Ge dangling bond (backed by two Ge and one O) with B in place of the Ge near the interface of Al2O3 on Ge(001), d = 0.8 Å into Ge, interface 1: upper Ge(001)/Al2O3 | HSE06 (remark: one site in one model; the defect moves or rebonds away from this site; not checked against measurements) | passivation reaction energy (negative if exothermic) exchanging atoms with α-rhombohedral B and Ge (Fermi level at mid-gap of Ge) -0.47 eV